Simulation summary

compound	symmetry	functional	remark	result
cubic MgTiRhIn	F-43m, #216	DFT-PBEsol	without LO-TO splitting	highest zone-center phonon 314 cm⁻¹
cubic TaWMoRu	F-43m, #216	DFT-r2SCAN	-	formation energy -0.10 eV per atom
cubic ScCdPd₄	F-43m, #216	MACE-MPA-0 (machine-learned potential)	-	shear modulus (Hill average) 42.60 GPa; Young's modulus (Hill average) 114.1 GPa; elastic constant C11 157.2 GPa; elastic constant C12 99.46 GPa; elastic constant C44 55.29 GPa; Poisson's ratio (Hill average) 0.340
orthorhombic VW₂C₂	Immm, #71	DFT-HSE06	-	computed band gap 0.00 eV